a-HfO2 with a surface OH coverage of 6.7 per nm², H2O adsorbed on a full inhibitor layer of iodoethane (bound by EtI → C2H5* + I*; 1.7 per nm²), 1.19 nm² cell, gas at 10 Pa by transition-state theory on ωB97M-V//r2SCAN+rVV10 (remark: r2SCAN+rVV10 missed its lab check on layers' densities and losses; one patch of a glass that a learned potential made) → log10 of the equilibrium fractional coverage by the intact molecule, ignoring reactions (250 °C) -4.6
bare W(110), HfCl4 adsorbed on a full inhibitor layer of butanethiol (bound by BuSH → C4H9S* + ½ H2; 6.1 per nm²), less one molecule per cell,, 1.48 nm² cell by transition-state theory on r2SCAN+rVV10 (remark: not checked against measurements; the reference layer relaxed to a lower form; with estimated vibrations) → log10 of the rate constant of molecular desorption in s⁻¹ (150 °C) 12.5
pristine Ru(0001), tricarbonyl(trimethylenemethane)ruthenium adsorbed on a full inhibitor layer of 1,3-diisopropylimidazol-2-ylidene (bound by IiPr → C9H15N2* + ½ H2; 1.9 per nm²), 1.57 nm² cell, gas at 10 Pa by transition-state theory on rev-vdW-DF2//r2SCAN+rVV10 (remark: not checked against measurements; with estimated vibrations) → log10 of the equilibrium fractional coverage by the intact molecule, ignoring reactions (250 °C) -10.8
bare TiN(100), dimethylbis(methylcyclopentadienyl)hafnium adsorbed, 1.78 nm² cell, gas at 10 Pa by transition-state theory on r2SCAN+rVV10 (remark: not checked against measurements) → log10 of the equilibrium fractional coverage by the intact molecule, ignoring reactions (250 °C) -3.2